DFT results

When Sc(HPO₄)(H₂PO₄)·H₂O in No. 14 is calculated with r2SCAN, the ratio of bulk modulus to shear modulus is 1.34, the longitudinal elastic wave velocity (vl) is 4.83 km s⁻¹, the transverse sound velocity is 2.95 km s⁻¹, the vm is 3.26 km s⁻¹, the Debye temperature is 445 K and the minimum phonon thermal conductivity is 1.3 W/m-K.

When Hf₃Fe₂Ru in No. 123 is calculated with r2SCAN (remark: metallic, and in good metals electrons carry most of the heat), the ratio of bulk modulus to shear modulus is 1.88, the longitudinal elastic wave velocity (vl) is 4.78 km s⁻¹, the transverse sound velocity is 2.67 km s⁻¹, the vm is 2.97 km s⁻¹, the Debye temperature is 351 K and the minimum phonon thermal conductivity is 0.89 W/m-K.

When ZrCoC in No. 189 is calculated with r2SCAN (remark: metallic, and in good metals electrons carry most of the heat), the ratio of bulk modulus to shear modulus is 1.81, the longitudinal elastic wave velocity (vl) is 7.21 km s⁻¹, the transverse sound velocity is 4.07 km s⁻¹, the vm is 4.53 km s⁻¹, the Debye temperature is 599 K and the minimum phonon thermal conductivity is 1.7 W/m-K.

We ran r2SCAN on RhAsSe in P213 and found that its ratio of bulk modulus to shear modulus is 1.55, its longitudinal elastic wave velocity (vl) is 5.76 km s⁻¹, its transverse sound velocity is 3.39 km s⁻¹, its vm is 3.76 km s⁻¹, its Debye temperature is 429 K and its minimum phonon thermal conductivity is 1.0 W/m-K.

We ran r2SCAN on Na5InS4 in P21/m and found that its ratio of bulk modulus to shear modulus is 2.31, its longitudinal elastic wave velocity (vl) is 4.07 km s⁻¹, its transverse sound velocity is 2.13 km s⁻¹, its vm is 2.38 km s⁻¹, its Debye temperature is 249 K and its minimum phonon thermal conductivity is 0.57 W/m-K.

When Ir₂Si₃ in No. 194 is calculated with r2SCAN (remark: metallic, and in good metals electrons carry most of the heat), the ratio of bulk modulus to shear modulus is 3.34, the longitudinal elastic wave velocity (vl) is 5.35 km s⁻¹, the transverse sound velocity is 2.48 km s⁻¹, the vm is 2.79 km s⁻¹, the Debye temperature is 335 K and the minimum phonon thermal conductivity is 0.93 W/m-K.

When PtS2 in Fd-3m is calculated with r2SCAN, the ratio of bulk modulus to shear modulus is 1.95, the longitudinal elastic wave velocity (vl) is 3.82 km s⁻¹, the transverse sound velocity is 2.11 km s⁻¹, the vm is 2.35 km s⁻¹, the Debye temperature is 254 K and the minimum phonon thermal conductivity is 0.59 W/m-K.

We ran r2SCAN on Rh3B in Cmcm (remark: metallic, and in good metals electrons carry most of the heat) and found that its ratio of bulk modulus to shear modulus is 2.95, its longitudinal elastic wave velocity (vl) is 5.71 km s⁻¹, its transverse sound velocity is 2.76 km s⁻¹, its vm is 3.10 km s⁻¹, its Debye temperature is 404 K and its minimum phonon thermal conductivity is 1.2 W/m-K.

When Fe₂Sc₂O₇ in No. 227 is calculated with r2SCAN+U (remark: metallic, and in good metals electrons carry most of the heat), the ratio of bulk modulus to shear modulus is 2.87, the longitudinal elastic wave velocity (vl) is 8.10 km s⁻¹, the transverse sound velocity is 3.95 km s⁻¹, the vm is 4.44 km s⁻¹, the Debye temperature is 607 K and the minimum phonon thermal conductivity is 1.9 W/m-K.

When Ti4TaB6 in Cmmm is calculated with r2SCAN (remark: metallic, and in good metals electrons carry most of the heat), the ratio of bulk modulus to shear modulus is 1.09, the longitudinal elastic wave velocity (vl) is 9.04 km s⁻¹, the transverse sound velocity is 5.80 km s⁻¹, the vm is 6.37 km s⁻¹, the Debye temperature is 877 K and the minimum phonon thermal conductivity is 2.5 W/m-K.

We ran r2SCAN on LaNi₂RhGa₄ in No. 166 (remark: metallic, and in good metals electrons carry most of the heat) and found that its ratio of bulk modulus to shear modulus is 2.11, its longitudinal elastic wave velocity (vl) is 4.78 km s⁻¹, its transverse sound velocity is 2.58 km s⁻¹, its vm is 2.88 km s⁻¹, its Debye temperature is 335 K and its minimum phonon thermal conductivity is 0.85 W/m-K.

We ran r2SCAN on Zr₂Ir₂Zn in No. 71 (remark: metallic, and in good metals electrons carry most of the heat) and found that its ratio of bulk modulus to shear modulus is 4.37, its longitudinal elastic wave velocity (vl) is 4.48 km s⁻¹, its transverse sound velocity is 1.88 km s⁻¹, its vm is 2.12 km s⁻¹, its Debye temperature is 242 K and its minimum phonon thermal conductivity is 0.67 W/m-K.